First-principles data

## Au$_4$CaSrO$_8$ [I-4, no. 82], neutral vacant oxygen site (Va$_{O}$) (site 1 of 2), 28-atom cell
HSE06@PBE results
calculated widest band gap in the vicinity of the Fermi level: 2.305 eV
calculated energy separation between the highest filled and lowest empty states: 2.305 eV

## SnGeC$_2$, 2D form
HSE06@PBE results
calculated widest band gap in the vicinity of the Fermi level: 2.604 eV
calculated energy separation between the highest filled and lowest empty states: 2.604 eV

## CdS [P6$_3$mc, no. 186]
LDA results
calculated widest band gap in the vicinity of the Fermi level: 0.797 eV
calculated energy separation between the highest filled and lowest empty states: 0.797 eV
experiment: CdS (sphalerite, F-43m): band gap 2.4 eV

## ZnCd$_2$MgO$_4$ [P3m1, no. 156]
HSE results
calculated widest band gap in the vicinity of the Fermi level: 1.792 eV
calculated energy separation between the highest filled and lowest empty states: 1.792 eV

## VHf$_2$AlO$_8$ [I-4, no. 82], neutral vacant hafnium site (Va$_{Hf}$) (site 1 of 2), 24-atom cell
PBE0 results
calculated widest band gap in the vicinity of the Fermi level: 1.144 eV
calculated energy separation between the highest filled and lowest empty states: 0.000 eV
total spin magnetic moment of the cell: 4 μB
maximum site-projected spin moment: 0.705 μB

## molybdenite (MoS$_2$) [P6$_3$/mmc, no. 194]
optB86b-vdW results
calculated widest band gap in the vicinity of the Fermi level: 0.751 eV
calculated energy separation between the highest filled and lowest empty states: 0.751 eV

## berndtite (SnS$_2$) [P-3m1, no. 164], neutral sulfur-on-tin antisite defect (S$_{Sn}$), under +1% of biaxial strain in the (0001) plane, 27-atom cell
PBE+D3(BJ) results
calculated widest band gap in the vicinity of the Fermi level: 1.154 eV
calculated energy separation between the highest filled and lowest empty states: 1.154 eV
experiment: undoped SnS2 (P-3m1): band gap 2.28 eV (single crystal, 300 K, indirect, XPS and IPES)

## C [I41/amd], Ga substituting for C, under -1% of biaxial strain in the (001) plane, 1 in 32
r²SCAN results
calculated widest band gap in the vicinity of the Fermi level: 3.073 eV
calculated energy separation between the highest filled and lowest empty states: 0.000 eV
experiment: undoped C (phase not stated): band gap 5.47 eV (300 K)